Ni3PtGa4 (space group R3, #146) | r²SCAN | bulk modulus K: 169 GPa